Computed values

KYbO2 (P63/mmc); DFT-r2SCAN; site-projected magnetic moment of Yb: 0.91 μB; site-projected magnetic moment of O: 0.04 μB
EuF3 (P-3m1); DFT-r2SCAN; site-projected magnetic moment of Eu: 5.88 μB
WMnRh6 (P4/mmm); DFT-r2SCAN; site-projected magnetic moment of Mn: 3.89 μB
Yb6NpO12 (R-3); r²SCAN+U; site-projected magnetic moment of Yb: 0.91 μB; site-projected magnetic moment of Np: 1.06 μB
Cs2Pu2O7 (C2/m); DFT-r2SCAN; site-projected magnetic moment of Pu: 1.74 μB
La2B3C2 (P2/m); DFT-r2SCAN; site-projected magnetic moment of La: 0.09 μB
AgCuAsS4 (I-4); DFT-r2SCAN; site-projected magnetic moment of Ag: 0.09 μB; site-projected magnetic moment of Cu: 0.25 μB; site-projected magnetic moment of S: 0.08 μB
Rb3UCl6 (P21/c); r²SCAN+U; site-projected magnetic moment of U: 2.72 μB